Calculated properties

| formula | symmetry | theory | strongest infrared line wavenumber [cm⁻¹] | intensity of the strongest infrared line [km/mol] | total intensity of the IR-active modes [km/mol] | ω<sub>LO</sub>,max [cm⁻¹] |
|---|---|---|---|---|---|---|
| In<sub>4</sub>ZnP<sub>4</sub>S | R3m, no. 160 | r2SCAN+rVV10 and r2SCAN | 314 | 1564 | 3692 | 366 |